Calculated properties

r2SCAN predicts that P at the Σ7 (321)[-111] symmetric tilt grain boundary in bcc Mo (substituting on the most compressed Mo site, one solute atom per 0.93 nm²) (remark: this method missed its lab check) has a segregation energy from substitutional solution in bulk molybdenum (negative when the solute is bound) of -1.67 eV.